Calculated properties

hybrid DFT (HSE06) gives a Ga_Si center in W2Si (space group Fddd, orthorhombic) (1/12 substitution) a substitution energy of 1.33 eV. DFT-PBEsol gives a (0001)-oriented D019 Ir3Mo surface (8.7 Å slab) a density of states within about 0.2 eV of the Fermi level of 0.764 states/eV per atom. hybrid DFT (HSE06) predicts that a (101)-oriented Cu4Ta5Ge4 surface (space group I4/m, tetragonal) (6.9 Å slab) (remark: doubtful: it includes the strain energy of another functional's geometry) has a surface energy of 2.34 J/m2. DFT (r2SCAN) predicts that Sn8Cu2Au3Pd (space group Pm, monoclinic) has a formation energy of -0.11 eV/atom. SevenNet-l3i5 (machine-learned potential) gives a neutral V_Ta center (site 2 of 2) in Nb3Ta2HfC6 (space group P3m1, trigonal) (48-site supercell, all Δμ = 0 relative to the elemental phases) a formation energy of 4.51 eV. rVV10 predicts that an isolated sheet of TiHf2S5Se (space group Cm, monoclinic) (3-layer) has an electron affinity of 5.66 eV. DFT-PBEsol predicts that a film, in (100) orientation, of MnBaN3 (film thickness ~8 Å, plane indexed on the ordered lattice) has a density of states within about 0.2 eV of the Fermi level of 0.437 states/eV per atom. DFT-PBEsol gives a Ni_Fe center (site 3 of 5) in AlFe14Si (space group P4/mmm, tetragonal) (1/28 substitution) a density of states within about 0.4 eV of the Fermi level of 1.044 states/eV per atom, a spin polarisation near the Fermi level of 2.96 %, a net spin moment of the cell of 54.35 μB and a largest spin moment on one atom of 2.362 μB. DFT (r2SCAN) predicts that a Cu_Fe center in Ga3Co4Fe (space group P4/mmm, tetragonal) (1/4 substitution) (remark: doubtful) has a substitution energy of 1.34 eV. MS1 gives tantalum diarsenide (space group I4/mmm, tetragonal) a density of states within about 0.2 eV of the Fermi level of 0.436 states/eV per atom and a mean Fermi velocity of 9.170 10⁵ m/s. In the lab, undoped As2Se3 (amorphous) shows an optical gap of 1.7 eV (optical absorption edge). DFT (r2SCAN) gives a Nb_As center (3-fold site) in arsenic(III) selenide (space group C2/m, monoclinic) (1/12 substitution) a computed widest gap near the Fermi level of 0.485 eV and a computed gap between filled and empty levels of 0.000 eV. DFT (LDA) predicts that a sheet of MoTlOCl4 (space group C2) (2 layers) (remark: doubtful) has a magnetic moment of 0.10 μB/atom. SCAN+rVV10 predicts that a K_Ca center in monocalcium aluminate (space group P2_1/m, monoclinic) (1/4 substitution) (remark: doubtful: the moment doesn't fit the electron count, so bands are partly filled on this k-mesh) has a net spin moment of the cell of 0.875 μB and a largest spin moment on one atom of 0.100 μB. DFT-PBEsol gives SnMg4GeO8 (space group F-43m, cubic) a formation energy of -2.39 eV/atom. hybrid DFT (HSE06) gives Be2Cd2STe3 (space group Pmm2) a volume of 25.9 Å³/atom. r2SCAN+D3(BJ) gives an isolated sheet of Mo2SSeTe2 (space group Cm, monoclinic) (thickness 1 layer) a cleavage energy of 0.45 J/m2.